Computed values

Within HSE06, the (110) surface of Ti2Mo2Rh (I4/mmm) (8.8 Å film) is found to have a density of states within about 0.2 eV of the Fermi level of 0.454 states/eV per atom.
A neutral vacant Ru site (VRu) (next to 8 Al, 1 Co and 5 Ru) in Al5NiCoRu3 (P4mm) (40-atom host supercell) was studied in PBEsol, where its density of states within about 0.4 eV of the Fermi level equals 0.544 states/eV per atom.
Neutral antisite Ga on the Si sublattice (GaSi) (3-fold site) in GaY3Si3 (Imm2) (35-atom host supercell) was studied in r²SCAN+SOC, where its density of states within about 0.4 eV of the Fermi level equals 0.430 states/eV per atom.
Within PBEsol+D3(BJ), a (110) slab of CuKH2 (C2/m) (8.3 Å slab) is found to have a calculated smallest direct gap of 1.812 eV.
A neutral vacant Cd site (VCd) (site 1 of 4) in Hg3Cd5Te8 (P-4) (32-atom host supercell) was studied in PBEsol, where its calculated widest gap near the Fermi level equals 0.276 eV and its calculated gap between filled and empty levels equals 0.000 eV.
A (010) slab of RhTi7 (Immm) (11.2 Å slab) was studied in r2SCAN, where its mean distance to the nearest neighbour equals 2.662 Å, its distance between the film's outermost nuclei equals 9.185 Å and its shortest distance between two atoms equals 2.528 Å.
Neutral antisite Ir on the Ti sublattice (IrTi) in IrTi2CaO8 (Cmmm) (24-atom simulation cell, with respect to the elemental phases) was studied in HSE06 (remark: doubtful: it includes the strain energy of another functional's geometry), where its defect formation energy equals 7.22 eV.
Within HSE06, a Ge-for-Cd substitution (GeCd) in CdO (Fm-3m) (on 1 of 16 sublattice sites) is found to have a density of states within about 0.4 eV of the Fermi level of 0.055 states/eV per atom.
Within LDA, MnB (Cmcm) is found to have a density of states within about 0.4 eV of the Fermi level of 0.765 states/eV per atom, a spin polarisation near the Fermi level of 28.74 % and a largest spin moment on one atom of 1.519 μB.
Within r2SCAN, a neutral Ni vacancy in Hf5NiSb3 (P63/mcm) (36-atom cell, from the pure elements) is found to have a defect formation energy of 1.13 eV.
A (001)-oriented slab of CrW (t ≈ 12 Å, outermost W atoms replaced with V) was studied in LDA, where its net moment equals 0.30 μB/atom.
Within PBEsol, a Li-for-Na substitution (LiNa) in Na2RbCsS2 (P4mm) (on 1 of 8 sublattice sites) is found to have a substitution energy of -0.23 eV.